Q: What does LAK ΔSCF on r2SCAN geometries give for an In atom (with a share of the trapped electrons; neighbours O at 2.10, 2.20 and 2.29 Å; nearest metal In at 2.74 Å; 4.5 Å from the defect) at interstitial H (charge -1; as a hydroxyl; nearest metals Zn at 2.6 Å, In at 2.7 Å, In at 2.7 Å, Ga at 3.0 Å and Ga at 3.3 Å) in low-density amorphous InGaZnO₄ (5.24 g/cm³) (remark: not checked against measurements; a learned potential made the glass; metals trap two of the electrons, and in HSE06 such forms are almost never as stable as charge +1; includes a lasting rearrangement of the glass; without the cell's charged background, about 0.2 eV higher per unit of positive charge)?
A: The ΔBE(In 3d) relative to the In mean in the defect-free film is -0.52 eV.

Q: What does optB88-vdW//r2SCAN+rVV10 give for the reaction O-H* + MoO2Cl2 → O-MoO2Cl* + HCl at a full inhibitor layer of butyltrihydroxysilane (bound by Si(nBu)(OH)3 + OH* → SiC4H11O3* + H2O; 3.6 per nm²), less one molecule per cell, on a-Al₂O₃ slab with 7.2 surface OH per nm² (A = 1.11 nm² per cell) (remark: not checked against measurements; an unconfirmed saddle; one patch of a glass that a learned potential made; the slab has a lower form)?
A: The TS energy relative to separated reactants is -0.87 eV and the reaction barrier from the adsorbed state is 0.21 eV.

Task: estimate the GGA-PBEsol result for the band of the umbrella of SiH3 bonded to O (one mode per cell) at the reacting site before the step O-H* + O-SiH3* → (O)2SiH2* + H2 (earlier: SiH3(NiPr2) binds at O-H and loses NiPr2 as HNiPr2) on a-SiO₂ with 4.1 surface OH sites per nm² (in-plane cell area of 1.5 nm²) (remark: not checked against measurements; one small patch, and a learned potential made the glass).
Answer: surface-normal component of the infrared intensity per cell 41 km/mol

Task: estimate the harmonic transition-state theory on optB88-vdW//rev-vdW-DF2 result for the reaction CH3C(CH)CH2* → CH3C(CH)CH* + H* on Mo(321) (remark: the same calculation in rev-vdW-DF2 missed its lab check on barriers).
Answer: log10(k1/s⁻¹), forward step, T = 200 °C 8.4, log10(k1/s⁻¹), forward step, T = 300 °C 9.2, log10(k1/s⁻¹), forward step, T = 400 °C 9.8 and log10 of the reverse reaction rate per site in s⁻¹ at unit coverages and 300 °C 2.5

Q: What does r²SCAN give for a defect pair of zirconium replacing hafnium and a hydrogen interstitial in monoclinic hafnium(IV) oxide (charge +1, C1 symmetry, local vibrational mode: the highest of 2, mainly a stretch of O-H)?
A: The ω_harm is 3488 1/cm, the harmonic frequency with the defect's H replaced by D is 2536 1/cm and the harmonic frequency ω with an O atom 0.98 Å away from the defect's H labeled as ¹⁸O instead of ¹⁶O is 3478 1/cm.

Q: What does PBEsol on HSE06 geometries give for interstitial C next to interstitial F in diamond cubic Si (space group Fd-3m) (charge 0, spin 1/2, about Cs symmetry, nucleus: Si with 1 C at 1.87 Å and 3 Si at 2.32 to 2.47 Å, 1.87 Å from the atom with the most spin) (remark: sensitive to the k-mesh; the isotropic part lacks core polarization)?
A: The ²⁹Si isotropic hyperfine coupling constant is 12.7 MHz and the axial component b of the ²⁹Si hyperfine tensor (A∥ = a + 2b) is 0.83 MHz.

Q: What does optB88-vdW//rev-vdW-DF2 give for the reaction Ru(CH3)Cp(CO)2(g) + 6 NH3(g) → Ru(s) + 6 HCN(g) + 2 CO(g) + 10 H2(g) (remark: this method missed its lab check, putting depositions too far uphill)?
A: The reaction energy (electronic) is 13.54 eV, the ΔrG at 200 °C, pi = 1 bar for every gas is 4.13 eV, the ΔrG at 300 °C, pi = 1 bar for every gas is 2.66 eV and the ΔrG at 400 °C, pi = 1 bar for every gas is 1.17 eV.